DFT results

Compound	Symmetry	Theory	Average QTAIM atomic volume of V [Å3]	Average QTAIM atomic volume of Sn [Å3]
cubic Sn4V	Im-3m, no. 229	r²SCAN	12.2	28.9